Calculated properties

harmonic transition-state theory on optB88-vdW//rev-vdW-DF2 run on bond-breaking step HCOOH* → CHOH* + O* on chlorine-precovered ruthenium (0001), 5.9 Cl nm⁻², 1.02 nm² cell (remark: the same calculation in rev-vdW-DF2 missed its lab check on clean surfaces' barriers; an adsorbed state may be short-lived) finished: log10(k_rev/s⁻¹) at 300 °C, per site at unit coverages = 4.9
harmonic transition-state theory on rev-vdW-DF2 run on elementary step BH3(ad) → BH2(ad) + H(ad) on acac-modified Mo(110) (ligand density 2.3 nm⁻²), 1.75 nm² cell, acac: acetylacetonate (remark: this method missed its lab check on clean surfaces' barriers; the layer rearranges into a higher form than its reference, and a lower one may exist; the layer has a lower arrangement that the search missed; the barrier may be too high, as the path starts above the reactants' lowest state) finished: log10(k_rev/s⁻¹) at 300 °C, per site at unit coverages = 8.6
harmonic transition-state theory on rev-vdW-DF2 run on the reaction Rh(hfac)* → Rh* + hfac* on Rh(100), hfac: hexafluoroacetylacetonate (remark: this method missed its lab check on barriers) finished: log10(k_rev/s⁻¹) at 300 °C, per site at unit coverages = 8.8
harmonic transition-state theory on optB88-vdW//rev-vdW-DF2 run on reaction Ni(Cp)* → Ni(cyclo[CCHCHCHCH])* + H* on Al/Ni-terminated NiAl(110) precovered with 3.2 I per nm², 0.94 nm² cell (remark: the same calculation in rev-vdW-DF2 missed its lab check on clean surfaces' barriers; an adsorbate's ring lies on the surface, and has nearly left its metal; the barrier may be too high, as the path starts above the reactants' lowest state) finished: log10(k_rev/s⁻¹) at 300 °C, per site at unit coverages = 4.2